Simulation summary

crystal; case; method; remark; 1σ spread of the In 3d core-level binding-energy shift over 21 sites where that atom is In [eV]
amorphous indium-zinc oxide (5:1 In:Zn); "metal with a share of the trapped electrons at an O vacancy holding one H (charge -1; with two electrons trapped on metals)"; r²SCAN ΔSCF; "not checked against measurements; a learned potential made the glass; most sites may ionize in a larger cell; some sites aren't minima in HSE06; most sites are probably less stable than at charge +1"; 0.22